At the LAK + Boltzmann transport with a constant mean free path level, Lu2 Pt1 (Pnma, no. 62) (r2SCAN-optimized geometry with lattice parameters b < a < c) (remark: not checked against measurements) shows a transverse ordinary magnetoresistance Δρ/ρ$_{0}$ (three-axis mean, B × mean free path = 100 T·nm) of 3.0 %, a transverse ordinary magnetoresistance Δρ/ρ$_{0}$ (three-axis mean, B × mean free path = 1000 T·nm) of 68 %, a relative resistivity change from orbital motion in a longitudinal magnetic field, averaged over three axes at Bℓ = 100 T nm of 1.6 % and a relative resistivity change from orbital motion in a longitudinal magnetic field, averaged over three axes at Bℓ = 1000 T nm of 25 %. According to binary-encounter-Bethe (BEB) theory on Hartree-Fock orbitals with an ωB97M-V threshold, gaseous SeO(OH)2 (name: dihydroxooxoselenium) (remark: not checked against measurements) has a k$_{ion}$ (Maxwellian electrons, k$_{BT}$ = 2 eV) of 7.4e-17 m³/s, a k$_{ion}$ (Maxwellian electrons, k$_{BT}$ = 3 eV) of 7.8e-16 m³/s, a k$_{ion}$ (Maxwellian electrons, k$_{BT}$ = 5 eV) of 6.4e-15 m³/s and a k$_{ion}$ (Maxwellian electrons, k$_{BT}$ = 10 eV) of 4.1e-14 m³/s. According to HSE06 ΔSCF on r2SCAN geometries, germanium on the hafnium site in HZO (Pc, no. 7) (polar orthorhombic phase, Hf and Zr in alternate (001) planes, charge 0, atom: O with 1 Hf at 2.01 Å and 2 Zr at 2.01 to 2.13 Å, 2.8 Å from the defect) (remark: such values missed their lab check) has an O 1s XPS chemical shift vs. the equivalent site in the defect-free crystal of -0.61 eV and an O 1s XPS chemical shift vs. the mean of all oxygen sites in the defect-free crystal of -0.37 eV. At the PBEsol level, the band of the O-H stretch of OH bonded to Si (2 modes per cell) at the reacting site before the step O-H* + SiMe3Cl → O-SiMe2Cl* + CH4 on a-SiO$_{2}$ (4.1 OH/nm²) (cell area 1.5 nm²) (remark: one small patch, and a learned potential made the glass) shows an average interatomic distance in the bonds that stretch of 0.970 Å. According to scalar-relativistic r2SCAN, an isolated pair of neutral B and Ar atoms (lowest electronic state found, the interaction energy over the bare nuclei's repulsion) (remark: not checked against measurements) has a screening function at an interatomic distance of 0.7 Å of 0.0617, a screening function at an interatomic distance of 0.8 Å of 0.0454, a screening function at an interatomic distance of 0.9 Å of 0.0321, a screening function at an interatomic distance of 1 Å of 0.0223, a screening function at an interatomic distance of 1.1 Å of 0.0155 and a screening function at an interatomic distance of 1.2 Å of 0.0109. At the PBE0-D3(BJ)/SMD//B3LYP-D4 with no outer waters level, the aqueous conversion of [Pb(C2H4NO2)(H2O)3]⁺ (roughly square pyramidal, singlet, ligand bound by 1 amine N and 1 carboxyl O) to [Pb(C2H4NO2)(H2O)]⁺ (trigonal pyramidal, singlet, ligand bound by 1 amine N and 1 carboxyl O) (balanced by liquid water; ligand, in any protonation state: glycinate) (remark: not checked against measurements) shows a Gibbs energy change under standard-state conditions at 25 °C of -10.0 kJ mol⁻¹. At the r2SCAN+rVV10 level, the ligand transfer Cl* + Hacac → acac* + HCl, which hands acac to a top Mg atom (originally bonded to 5 Cl) on MgCl$_{2}$(10$\bar{1}$4) (1.56 nm² surface cell) (remark: not checked against measurements; includes a rearrangement after desorption) shows an energy to desorb the gaseous product of -0.31 eV. According to HSE06, Gd on Si's site in ZrSiO4 (I41/amd) (remark: a charge may not be stable; not checked against measurements) has a ZPL energy for electron capture by the 0 charge state of 4.66 eV, a Franck-Condon shift d$_{FC}$ for capture of an electron by a center of charge 0 of 1.64 eV, a ⟨ħω⟩ (e⁻ capture, initial q = 0) of 87 meV, a classical ΔE$_{b}$ for nonradiative electron capture at charge 0 of 1.39 eV, a PL band maximum ħω_max for radiative capture of a CBM electron in charge state 0 of 3.02 eV and an emission linewidth at 300 K for electron capture by the 0 charge state of 0.92 eV. According to RPBE on rescaled r2SCAN geometries, a free-standing 0.76 nm diameter [100] nanowire of W (Im-3m) (9 atoms per repeat) (remark: not checked against measurements) has an E − E$_{bulk}$ per atom at 0 K of 1.738 eV atom⁻¹ and an excess energy per unit nominal surface area at 0 K of 3.26 J/m². According to optB88-vdW//rev-vdW-DF2, the reaction AlH(acac)* → Al(acac)* + H* on Al/Co-terminated CoAl(110) (acac: acetylacetonate) (remark: the same calculation in rev-vdW-DF2 missed its lab check) has an intrinsic activation energy of the surface step, from the adsorbed reactant of 0.03 eV. According to B3LYP-D4/C-PCM, the aqueous cleavage of the B-O bond of B(OH)2-OPO(OH)2 (a cluster model of borophosphosilicate glass) by water (3 further explicit waters, in pure water, associative path) (remark: this method missed its lab check) has a Gibbs free energy rise ΔG (25 °C, between the two barrier-defining points of ωB97M-V) of 25.7 kJ mol⁻¹. At the r2SCAN+rVV10 level, the reaction SiCl2(g) → SiCl2* (addition to dangling bonds; the Si atom bridges the two sites) at two bonded surface atoms (bare Ge and bare Ge) on otherwise H-terminated Ge(110) (1.36 nm² surface cell) (remark: this method missed its lab check on barriers; no saddle was found) shows an E$_{act}$, measured from the start of the reaction coordinate of 0.00 eV.